DFT results

When a Zn atom (bonded to 4 O at 1.93 to 2.09 Å) in low-density amorphous InGaZnO4 (5.24 g/cm³) (quenched, defect-free, sample ID 5) is calculated with r2SCAN with semicore states (remark: such values missed their lab check; a learned potential made the glass), the C_Q (e²qQ/h) of ⁶⁷Zn is -24.6 MHz.